DFT results

NiIr₂Si₂ in P3̄m1 / RPA@r2SCAN (remark: doubtful: it includes the strain energy of another functional's geometry) / formation energy: -0.46 eV per atom
YPd₄Cu₂In in R3̄m / PET-OMAD-S (machine-learned potential) / formation energy: -0.49 eV per atom
HfNbSe2Te2 in P3m1 / rVV10 / formation energy: -0.76 eV per atom
Sc3AsS in P21/m / PET-MAD-S 1.6 (machine-learned potential) / formation energy: -1.47 eV per atom
Ge₂SnS₃ in Pmmn / PET-OMAD-S (machine-learned potential) / formation energy: -0.33 eV per atom
Li₂MgSnTe₄ in I4̄ / r2SCAN meta-GGA / formation energy: -0.80 eV per atom
Cs₂TeCl₄I₂ in I4/m / vdW-DF3-opt1 / formation energy: -1.42 eV per atom
MgCr5S8 in F-43m / r2SCAN-L / formation energy: -1.02 eV per atom
CuTaF₆ in P4₂/mcm / HSE06 hybrid DFT / formation energy: -2.83 eV per atom
RuAl3 in P63/mmc / r2SCAN meta-GGA / formation energy: -0.59 eV per atom
BaMgCu₂P₂ in P3̄m1 / DFT-LDA (remark: doubtful: it includes the strain energy of another functional's geometry) / formation energy: -0.64 eV per atom
NbMo3S7Se in P3m1 / rVV10 / formation energy: -0.96 eV per atom
HgMg3S2Te2 in R3m / r2SCAN meta-GGA (remark: doubtful: it includes the strain energy of another functional's geometry) / formation energy: -1.05 eV per atom
Zr₂PdNi₃Al₂ in P3m1 / r2SCAN+rVV10 (remark: doubtful: it includes the strain energy of another functional's geometry) / formation energy: -0.68 eV per atom
Ca₃Ag₄In₂ in C2/m / mBEEF (remark: doubtful: it includes the strain energy of another functional's geometry) / formation energy: -0.43 eV per atom
Sc3PtCu2 in P4/mmm / MACE-MPA-0 (machine-learned potential) / formation energy: -0.62 eV per atom